Q: What does r2SCAN+U give for La₂NiAlO₆ [C2/m]?
A: The La phonon band center is 133 cm^-1, the Ni phonon band center is 307 cm^-1, the Al phonon band center is 398 cm^-1 and the O phonon band center is 401 cm^-1.